ωB97M-V//ωB97X-D3(BJ) run on gas-phase dissociative ionization e⁻ + TeH(tBu) → TeH⁺ + tBu + 2 e⁻ (remark: not checked against measurements) finished: thermochemical threshold at 0 K = 11.01 eV
CCSD(T)//ωB97X-D3(BJ) run on gaseous SbH3, name: antimony trihydride (remark: not checked against measurements) finished: VIE = 9.78 eV, adiabatic ionization potential = 9.22 eV
r2SCAN meta-GGA run on GaN [P63mc, no. 186], B_Ga at the inversion domain boundary with the IDB* structure on the (10-10) plane, in the q = 0 charge state (remark: not checked against measurements) finished: E_seg at the site nearest the fault plane, negative for binding = -0.182 eV
DFT (PBEsol) run on TiO2 (rutile phase, 8-f.u. supercell, 1 Ti replaced with Hf), (110)-oriented film under -2% biaxial strain, space group C2/m, axes of the ideal rutile cell with a ≤ b, single domain, 0 K, constant strain (remark: the same calculation in r2SCAN+rVV10 missed its lab check; for one orientation of the dopants; undoped rutile TiO2 comes out much too soft) finished: smallest principal component of the static permittivity tensor = 96.4, second-largest eigenvalue of the total (electronic + ionic) dielectric tensor = 102, max. principal static k-value = 141
PBEsol on rescaled r2SCAN geometries run on Cu [Fm-3m, no. 225], interstitial hydrogen atom paired with a substitutional phosphorus atom on the copper site, separated by 3.16 Å, 3 host atoms adjacent to both, 6 Cu around H, 108-site supercell (remark: not checked against measurements) finished: binding energy of the complex (positive if association is favoured) = -0.022 eV
DFT (PBEsol) run on α-cristobalite SiO2(101) slab bearing 4.9 single silanols (≡Si-OH) per square nanometer of surface, band of the antisymmetric Hf-Cl stretch of Cl bonded to Hf (the lower in wavenumber of 2 such; one mode per cell) at the reacting site after the step Hf-O-H* + HfCl4 → Hf-O-HfCl3* + HCl (earlier: HfCl4 binds at O-H and loses Cl as HCl, then H2O replaces the grafted group's Cl with OH, releasing HCl (three times)), in-plane cell area of 1.6 nm² (remark: not checked against measurements; the product may have lower forms; less sure, as it couples to atoms that were held) finished: per-cell infrared absorption intensity for light polarized normal to the surface = 1.4 km/mol
scalar-relativistic r2SCAN run on isolated system of one neutral magnesium atom and one neutral thallium atom, stationary Mg atom bombarded by Tl at the stated lab energy, classical treatment, repulsive wall only, lowest state found (remark: not checked against measurements) finished: Sn at 941 eV = 727 eV Å², Sn at 2823 eV = 1330 eV Å², Sn at 9409 eV = 2260 eV Å², Sn at 28227 eV = 3380 eV Å²
rev-vdW-DF2 run on atomic H on C-precovered Mo(321) (5.4 C/nm²), in-plane cell area 1.11 nm² (remark: the surface itself rearranges; the layer rearranges into a lower form than its reference; the layer has a lower arrangement that the search missed) finished: shortest interfacial H–Mo bond, adsorbate H to surface Mo = 1.89 Å
HSE06 on r2SCAN+rVV10 geometries run on α-PbO2-type TiO2 supercell of 8 formula units with 1 Ti replaced by In and another 1 by P, most stable of the configurations tested, unstressed, P1 space group (remark: not checked against measurements; the α-PbO2-type cell's phonons weren't tested) finished: computed band-gap energy = 4.31 eV
r2SCAN+rVV10//rev-vdW-DF2 run on reaction Al(iPr-amd)Cl* → Al(iPr-amd)* + Cl* on Al-terminated θ-CuAl2(001), iPr-amd: N,N'-diisopropylacetamidinate (remark: the same calculation in rev-vdW-DF2 missed its lab check) finished: intrinsic activation energy of the surface step, from the adsorbed reactant = 0.54 eV
rev-vdW-DF2 + harmonic transition-state theory run on inward diffusion of O at the Rh(100) surface, the most weakly bound atom of an adsorbed layer of 10.4 O atoms/nm² (6 per cell), with the others left on the surface, from its most stable site up to 2.15 Å deep to that 2.15 to 4.3 Å deep (remark: not checked against measurements; the layer reconstructs the surface, and other reconstructions may be lower) finished: log₁₀[k(200 °C)/s⁻¹] = -13.2, log₁₀[k(300 °C)/s⁻¹] = -8.6, log₁₀[k(400 °C)/s⁻¹] = -5.4
DFT (PBEsol) run on AuCu3-type Pd3Y, at the r2SCAN equilibrium geometry finished: Fermi velocity averaged over the Fermi surface = 6.22 ×10⁵ m/s
r2SCAN+rVV10//rev-vdW-DF2 run on CH2/PtSi(011), Si-terminated, axes b < a < c (remark: the same calculation in rev-vdW-DF2 missed its lab check) finished: E_f (vs. CH4(g), H2(g)) = 0.92 eV
r2SCAN with a full core hole run on low-density amorphous InGaZnO4 (5.24 g/cm³), O atom (neighbours Ga at 1.85 Å (which has 4 O), Zn at 1.91 Å (3 O), Zn at 2.06 Å (4 O), Zn at 2.08 Å (3 O); 3.04 Å from the defect) at an O vacancy (charge 0; the missing O was bonded to 1 Ga and 3 Zn; nearest metals Ga at 1.6 Å, Zn at 1.7 Å, Zn at 2.5 Å, Zn at 2.6 Å and Zn at 3.7 Å), 1 eV broadening applied, energy calibrant: measured ZnO peak (remark: such values missed their lab check; a learned potential made the glass) finished: onset energy of the oxygen K-edge NEXAFS spectrum at the 0.25 Mb level = 532.39 eV, center of gravity of the O K-edge absorption from 528 to 548 eV = 538.65 eV, photon energy of the 1st of 4 absorption maxima at the oxygen K edge = 533.5 eV, O K-edge XAS peak position (peak 2 of 4) = 535.6 eV, O K-edge photoabsorption peak location (no. 3 of 4) = 537.3 eV, oxygen K-edge absorption peak energy (4th of 4 peaks) = 544.0 eV
r2SCAN-D4//ωB97X-D3(BJ) run on gaseous AsFBr, name: bromofluoroarsenic (remark: not checked against measurements; a ground state's spin is unsure) finished: adiabatic electron affinity (AEA) = 1.41 eV, vertical detachment energy (VDE) of the anion = 1.54 eV
r2SCAN-D4//PBE0-D3(BJ) run on gas-phase reaction Ag(OMe) → Ag + OMe (remark: not checked against measurements) finished: bond dissociation enthalpy, ΔH_298 = 161.9 kJ mol⁻¹
scalar-relativistic r2SCAN run on isolated system of one neutral copper atom and one neutral niobium atom, ΔE = E_pair − ΣE_atom, lowest electronic state identified (remark: not checked against measurements) finished: interaction potential at an internuclear distance of 0.3 Å = 7676.5 eV, interaction potential at an internuclear distance of 0.35 Å = 5150.5 eV, interaction potential at an internuclear distance of 0.4 Å = 3583.8 eV, interaction potential at an internuclear distance of 0.45 Å = 2549.1 eV, interaction potential at an internuclear distance of 0.5 Å = 1866.0 eV, interaction potential at an internuclear distance of 0.6 Å = 1026.1 eV
ωB97M-V/SMD//B3LYP-D4 run on Sc–N bond cleavage in Sc(OH)2(H2O)-NHSc(OH)2(H2O) (a cluster model of ScN) by H3PO4 in aqueous solution, microsolvated by 3 extra waters, 1 mol/L etchant, metal binds the entering ligand first (remark: this method missed its lab check; no saddle was found, so a constrained structure stands in for it; includes the metal's uptake of water; the metal may hold too few waters; forms with a further bridge, which can be much lower, were left out) finished: Gibbs energy ΔG of the Sc–N bond-breaking transition state TS3 at 25 °C referenced to infinitely separated reactants = -83.7 kJ mol⁻¹
DFT (PBEsol) run on polar orthorhombic (Pca21) ZrO2 with Mg on 3.12% of the cation sites and compensating vacancies on 1.56% of the O sites, (111) film at +3% biaxial strain, one quasi-random Zr31MgO63 cell, single domain, axis 1 the long one and 3 along the polarization as counted from fluorite (remark: not checked against measurements; the polar phase is strongly distorted) finished: second-order elastic constant C11 = 249 GPa, second-order elastic constant C22 = 351 GPa, second-order elastic constant C33 = 369 GPa, second-order elastic constant C23 = 107 GPa, second-order elastic constant C13 = 76 GPa, second-order elastic constant C12 = 87 GPa
r2SCAN+rVV10 run on VCl4 adsorbed on the hydroxylated (0001) surface of α-Al2O3, with 15.3 bridging OH groups per nm², intact molecule, surface coverage 0.73 nm^-2 (remark: not checked against measurements; a bond of the surface opens) finished: binding energy to the surface (negative if bound) = -1.78 eV
LAK on r2SCAN geometries run on In2O3 (Ia-3) with Sc on 6.25% of the In sites (1.9×10²¹ cm⁻³), periodic array of neutral dopants, site beside 6 O, at the undoped r2SCAN lattice, site symmetry 2, no spin-orbit coupling (remark: not checked against measurements; another form is close in energy, and other methods may prefer it) finished: doping-induced valence band edge shift (aligned at the host cores) = 0.002 eV, Bloch spectral weight of the VB edge = 92 %, Sc character of the VBM = 0.2 %, CBM shift upon doping, with host-core alignment = 0.185 eV, spectral weight PKm(k) of the conduction band edge state = 96 %, Sc character of the CBM = 1.2 %
rev-vdW-DF2 on r2SCAN+rVV10 geometries run on one HF molecule on free-standing graphene with a six-atom hole (one ring) whose 6 rim atoms each carry one H (remark: r2SCAN+rVV10 missed its lab check on the few such cases measured) finished: physical adsorption energy (negative = energetically favorable) = -0.198 eV
PW6B95-D3(BJ)//ωB97X-D3(BJ) run on gas-phase reaction HfI4 + cyclo[OSiH2OSiH2] → Hf(OSiH2OSiH2I)I3, second reactant: a molecular model of a siloxane ring of two Si; surface modeled: silica (remark: not checked against measurements) finished: ΔH‡(298 K) relative to separated reactants on the singlet surface = -47.2 kJ mol⁻¹
rev-vdW-DF2 run on reaction H2* + F* → HF* + H* on Ru(0001) precovered with 5.9 I per nm², in-plane cell area 1.02 nm² (remark: not checked against measurements) finished: reaction energy for separately adsorbed reactants and products = 0.25 eV
r2SCAN+rVV10//rev-vdW-DF2 run on dissociation of adsorbed AlH3(N(CH3)3) into adsorbed AlH2(N(CH3)3) and an adsorbed H atom on the Al/Rh-terminated (110) surface of RhAl (remark: the same calculation in rev-vdW-DF2 missed its lab check; it probably has a faster way to split) finished: intrinsic activation energy of the surface step, from the adsorbed reactant = 0.07 eV, TS energy vs. gas-phase reactant = -3.56 eV
ωB97M-V/SMD//B3LYP-D4 run on fourth transition state in the aqueous cleavage of the Si-Ge bond of SiH(GeH3)2-GeH3 (a cluster model of SiGe) by HF2⁻, 3 further explicit waters, etchant at 1 mol/L, associative path; at this point: 2 H transfers finished: central Si atomic charge (IAO) = 0.91 e, IAO-derived partial atomic charge on the Ge being displaced = -0.28 e
ωB97M-V/SMD//B3LYP-D4 with no outer waters run on aqueous [ZnF2(H2O)4] complex, singlet state, octahedral geometry finished: IAO charge on Zn = 1.58 e, average IAO charge per F ligand = -0.89 e, mean IAO partial charge on the H₂O ligands = 0.05 e, charge of the most positive hydrogen atom in the intrinsic atomic orbital basis = 0.426 e
r2SCAN + T-matrix and Boltzmann transport run on zincblende AlAs [F-43m, no. 216], cobalt dopant on an aluminum site (CoAl), charge state -1, 3 unpaired electrons, free-carrier scattering neglected, defect concentration 1 × 10²⁰ cm⁻³ (remark: this method missed its lab check on dopants that give free carriers; leaves out scattering by the defect's spin or reorientation) finished: mean inverse phonon lifetime at 0.5 THz from the defect mass difference alone = 0.0029 ns⁻¹, mean inverse phonon lifetime at 1 THz from the defect mass difference alone = 0.055 ns⁻¹, mean inverse phonon lifetime at 1.5 THz from the defect mass difference alone = 0.38 ns⁻¹, mean inverse phonon lifetime at 2 THz from the defect mass difference alone = 2.2 ns⁻¹, mean inverse phonon lifetime at 3 THz from the defect mass difference alone = 15 ns⁻¹, mean inverse phonon lifetime at 4 THz from the defect mass difference alone = 8.9 ns⁻¹
RPBE//rev-vdW-DF2 run on the reaction SiI2* → SiI* + I* on Ni/Si-terminated NiSi(111) (remark: the saddle has no imaginary mode on a rigid slab; the surface itself rearranges; the barrier may be too low, as DFT didn't follow the whole path) finished: TS energy vs. gas-phase reactant = -1.79 eV
ωB97M-V/SMD//B3LYP-D4 run on aqueous cleavage of the Si-O bond of Si(OPO(OH)2)(OSiH3)2-OSiH3 (a cluster model of SiO2) by water, +3 explicit H2O, pure H2O, associative (remark: this method missed its lab check; in ωB97M-V/SMD it lies below a neighboring minimum, so is no barrier from that side) finished: Gibbs energy ΔG of transition state 3 (hydrogen transfer step) with respect to infinitely separated reactants at 25 °C = 36.4 kJ mol⁻¹
HSE06-D3(BJ)//r2SCAN+rVV10 run on pristine (101) facet of anatase TiO2, etch step CH3Cl(g) → CH3 (on 1 O) + Cl (on 1 Ti) (CH3Cl breaking its C-Cl bond), surface area of 1.16 nm² per cell (remark: not checked against measurements) finished: E_ads of the reactant prior to reaction (more negative = stronger binding) = -0.65 eV, reaction energy relative to the separated reactants = -0.83 eV
DFT-LDA run on Pca2₁ HfO2 with 3.12% Ca on cation sites, compensated by vacancies on 1.56% of O sites, uniform switching with polar-spacer interchange, (111) film, ε_biax = -2%, one quasirandom Hf31CaO63 cell (remark: not checked against measurements) finished: energy barrier to polarisation reversal, ΔEb = 63.6 meV per formula unit, energy of the polarization-reversed state with respect to the starting state, for a fixed dopant arrangement = 31.1 meV per formula unit, Ps = ΔP/2 along the c axis = 55.7 μC/cm2